Computed values

[HSE] HfZr2Pd4As4 [P1], neutral As vacancy defect (site 2 of 4), 33-atom cell, from the pure elements (remark: doubtful: it includes the strain energy of another functional's geometry): ΔEf = 3.72 eV
[HSE] Ba2ScBiO6 [R-3], neutral Li interstitial, 30-atom cell, from the pure elements (remark: doubtful: it includes the strain energy of another functional's geometry): ΔEf = 0.42 eV
[GGA-PBEsol] Ta4Mo3Ir [Pmmm], neutral Ir vacancy defect, 32-atom cell, from the pure elements: ΔEf = 3.42 eV
[r2SCAN+D3(BJ)-ATM] ZnN6 [P1], neutral Ag interstitial, 28-atom cell, Zn-rich (remark: doubtful: it includes the strain energy of another functional's geometry): ΔEf = 2.84 eV
[r²SCAN] TaW2B4 [Immm], neutral B vacancy defect (9-fold site), 35-atom cell, from the pure elements: ΔEf = 0.26 eV
[WC] CoCu5Al4 [C2/m], neutral antisite Co on the Cu sublattice (next to 5 Al, 2 Co and 4 Cu), 30-atom cell, from the pure elements (remark: doubtful: it includes the strain energy of another functional's geometry): ΔEf = -0.15 eV
[r2SCAN+D4] In5AlAs6 [C2], neutral As-on-In antisite (site 4 of 5), 36-atom cell, from the pure elements: ΔEf = 2.12 eV
[SCAN+rVV10] IrRhCuSi [F-43m], neutral Si vacancy defect, 32-atom cell, from the pure elements (remark: doubtful: it includes the strain energy of another functional's geometry): ΔEf = 4.32 eV
[GGA-PBEsol] CuZn2Al [I4/mmm], neutral antisite Cu on the Al sublattice, 36-atom cell, from the pure elements: ΔEf = -0.19 eV
[PET-OMat-S (machine-learned potential)] Zr5AlC2 [P-6m2], neutral Al vacancy, 32-atom cell, from the pure elements: ΔEf = 2.26 eV
[SCAN+rVV10] Cs2Cd2SPo2 [C2/m], neutral Cd interstitial, 28-atom cell, from the pure elements (remark: doubtful: it includes the strain energy of another functional's geometry): ΔEf = 1.35 eV
[BEEF-vdW] Ca6ZnAl [C2/m], neutral antisite Ca on the Zn sublattice, 32-atom cell, from the pure elements (remark: doubtful: it includes the strain energy of another functional's geometry): ΔEf = 0.85 eV
[GGA-PBEsol] MnPd14Ga [P4/mmm], neutral H interstitial, 32-atom cell, from the pure elements: ΔEf = -0.32 eV
[r2SCAN+SOC] IrAl5 [I4/mcm], neutral Ir vacancy defect, 48-atom cell, Al-rich (remark: doubtful: it includes the strain energy of another functional's geometry): ΔEf = 1.59 eV
[MACE-MPA-0 (machine-learned potential)] In4Al2PAs5 [P3m1], neutral antisite Al on the As sublattice (site 5 of 5), 36-atom cell, from the pure elements: ΔEf = 1.90 eV
[MS2] ordered Hf0.5Zr0.5O2 [I4_1/a], neutral H interstitial, 24-atom cell, from the pure elements (remark: doubtful: it includes the strain energy of another functional's geometry): ΔEf = 3.20 eV
[r²SCAN] PtAu15 [P-6m2], neutral antisite Pt on the Au sublattice (site 5 of 5), 32-atom cell, Pt-rich: ΔEf = 0.13 eV
[GGA-PBEsol] Pd2AuSe3 [P-3m1], neutral Pd self-interstitial, 36-atom cell, from the pure elements: ΔEf = -0.20 eV
[HSE] ZrTiMoPd [F-43m], neutral Ti vacancy defect, 32-atom cell, from the pure elements (remark: doubtful: it includes the strain energy of another functional's geometry): ΔEf = 3.92 eV
[r2SCAN+rVV10] TiNi2Si2 [I4/mmm], neutral Ni vacancy defect, 25-atom cell, from the pure elements (remark: doubtful: it includes the strain energy of another functional's geometry): ΔEf = 1.28 eV
[r2SCAN+D3(BJ)-ATM] TiMoSi2C4 [P3m1], neutral antisite C on the Si sublattice (site 2 of 2), 32-atom cell, from the pure elements: ΔEf = 4.49 eV
[PET-OMat-S (machine-learned potential)] LuPtSn [P31m], neutral Pt-on-Sn antisite, 27-atom cell, from the pure elements: ΔEf = 0.18 eV
[PET-OMat-S (machine-learned potential)] UAs [Pm-3m], neutral U vacancy, 32-atom cell, As-rich: ΔEf = -0.73 eV
[r²SCAN] CsMnTe2 [P-1], neutral Te vacancy defect (8-fold site), 32-atom cell, from the pure elements: ΔEf = 0.86 eV
[DFT-LDA] Ti5Ge2Sb [I4/mcm], neutral antisite Ge on the Ti sublattice (11-fold site), 32-atom cell, from the pure elements (remark: doubtful: it includes the strain energy of another functional's geometry): ΔEf = 1.53 eV
[r2SCAN-L] Hf2CuZn6 [P-3m1], neutral antisite Zn on the Hf sublattice, 27-atom cell, from the pure elements (remark: doubtful: it includes the strain energy of another functional's geometry): ΔEf = 1.21 eV
[MS-B86bl] Al3N2As [P3m1], neutral Al self-interstitial, 48-atom cell, from the pure elements (remark: doubtful: it includes the strain energy of another functional's geometry): ΔEf = 2.71 eV
[HSE] SnGe8Si3 [Pmm2], neutral Si vacancy (site 2 of 3), 24-atom cell, from the pure elements (remark: doubtful: it includes the strain energy of another functional's geometry): ΔEf = 3.29 eV
[HSE] ordered Mg0.125Zn0.875O [Cm], neutral Zn vacancy defect (site 3 of 7), 32-atom cell, from the pure elements (remark: doubtful: it includes the strain energy of another functional's geometry): ΔEf = 6.80 eV
[GGA-PBEsol] Ga2AlAs3 [Cc], neutral Al self-interstitial, 48-atom cell, from the pure elements: ΔEf = 2.47 eV
[r²SCAN] Rh14CuAl [P4/mmm], neutral Rh vacancy defect (site 5 of 5), 32-atom cell, from the pure elements: ΔEf = 1.79 eV
[GGA-PBEsol] Pd7BiAs2 [Fmmm], neutral antisite Pd on the As sublattice, 30-atom cell, from the pure elements: ΔEf = 2.05 eV